Simulation summary

Within r2SCAN meta-GGA, Ca$_2$Pd$_2$ZnAl [Ibam, #72] is found to have a width of the hyperbolic frequency range of 0.00 eV and an average interband contribution to Im(ε) in the 800–2500 nm range of 38.
RbAu3Ga2 [Pnma] was studied in r2SCAN meta-GGA, where its width of the hyperbolic frequency range equals 0.00 eV and its average interband contribution to Im(ε) in the 800–2500 nm range equals 40.
Within r2SCAN meta-GGA, La2Mg3Ni2Zn [Cm] is found to have a width of the hyperbolic frequency range of 0.00 eV and an average interband contribution to Im(ε) in the 800–2500 nm range of 34.
La3Zn2Ga9 [Immm] was studied in r2SCAN meta-GGA, where its width of the hyperbolic frequency range equals 0.00 eV and its average interband contribution to Im(ε) in the 800–2500 nm range equals 50.
Within r2SCAN meta-GGA, Tm$_2$Pd$_2$In [P4/mbm, #127] is found to have a width of the hyperbolic frequency range of 0.00 eV and an average interband contribution to Im(ε) in the 800–2500 nm range of 43.
Within r2SCAN meta-GGA, Sc2MgHf2 [P-3m1] is found to have a width of the hyperbolic frequency range of 0.00 eV and an average interband contribution to Im(ε) in the 800–2500 nm range of 44.
ScZnGa$_6$ [Cmmm, #65] was studied in r2SCAN meta-GGA, where its width of the hyperbolic frequency range equals 0.00 eV and its average interband contribution to Im(ε) in the 800–2500 nm range equals 85.
La$_2$Ni$_4$CuGe$_3$ [P$\bar{4}$m2, #115] was studied in r2SCAN meta-GGA, where its width of the hyperbolic frequency range equals 0.00 eV and its average interband contribution to Im(ε) in the 800–2500 nm range equals 29.
Mg$_4$Ag$_4$Zn$_3$ [I4/mmm, #139] was studied in r2SCAN meta-GGA, where its width of the hyperbolic frequency range equals 0.00 eV and its average interband contribution to Im(ε) in the 800–2500 nm range equals 33.
Within r2SCAN meta-GGA, BaAuIn$_2$Sn [I4mm, #107] is found to have a width of the hyperbolic frequency range of 0.04 eV and an average interband contribution to Im(ε) in the 800–2500 nm range of 19.
LaSc5In4 [P4/mmm] was studied in r2SCAN meta-GGA, where its width of the hyperbolic frequency range equals 0.00 eV and its average interband contribution to Im(ε) in the 800–2500 nm range equals 39.
Nb$_2$MoRu [P4/mmm, #123] was studied in r2SCAN meta-GGA, where its width of the hyperbolic frequency range equals 0.00 eV and its average interband contribution to Im(ε) in the 800–2500 nm range equals 52.
La$_2$Cu$_4$Ga$_3$Sn [P$\bar{4}$m2, #115] was studied in r2SCAN meta-GGA, where its width of the hyperbolic frequency range equals 0.00 eV and its average interband contribution to Im(ε) in the 800–2500 nm range equals 31.
CaMg3Pd2 [P6/mmm] was studied in r2SCAN meta-GGA, where its width of the hyperbolic frequency range equals 0.00 eV and its average interband contribution to Im(ε) in the 800–2500 nm range equals 36.
BaAu$_4$In$_2$Al [R$\bar{3}$m, #166] was studied in r2SCAN meta-GGA, where its width of the hyperbolic frequency range equals 0.06 eV and its average interband contribution to Im(ε) in the 800–2500 nm range equals 39.
Within r2SCAN meta-GGA, Ca$_3$YS$_4$ [Pmmm, #47] is found to have a width of the hyperbolic frequency range of 0.00 eV and an average interband contribution to Im(ε) in the 800–2500 nm range of 2.5.